Simulation summary

Compound; Symmetry; Theory; Remark; Energy of mixing from Cs2PuCl6 and Cs2PuBr6 in the P-3m1 structure [meV/atom]
Cs₂PuBr₅Cl; Cm, no. 8; HSE06; doubtful: it includes the strain energy of another functional's geometry; 1.249